Computed values

With DFT-HSE06, we obtain for Zr on Al's site near the interface of amorphous ZrO2 on amorphous Al2O3 (0.8 Å into the amorphous Al2O3 from interface 1, at a site bonded to 5 O) (remark: one site in one model; the glass itself may hold the carrier; includes a wider rearrangement of the stack; not converged with the cell's size; this method missed its lab check; includes rebonding) a vertical defect level above the valence band edge of amorphous ZrO₂, charge state 0 to +1 of 2.86 eV, a reorganization energy in the final charge state, q = 0 → +1 of 1.43 eV and a configuration-coordinate difference ΔQ between the +1 and 0 charge states of 5.1 amu^½ Å.